Computed values

crystal & functional & remark & unrelaxed work of separation [J/m²] & spacing [Å] & work function of the contact [eV] & change of vacuum level on adding the sheet [eV] \\
\hline
α-In2Se3 monolayer (octahedral In down) contacted by Mo(111) & r2SCAN+rVV10 & the sheet didn't stay whole & 5.113 & 1.349 & 4.127 & 0.294 \\
monolayer HfS2 on Re(0001) & r2SCAN+rVV10 & - & 1.354 & 2.245 & 5.050 & 0.016 \\
TiS3 monolayer contacted by Fe(110) & r2SCAN+rVV10 & the sheet didn't stay whole & 2.860 & 1.946 & 5.058 & -0.135 \\
ZrSe2 monolayer contacted by Ru(10-11) & r2SCAN+rVV10 & - & 1.885 & 2.021 & 5.010 & 0.023 \\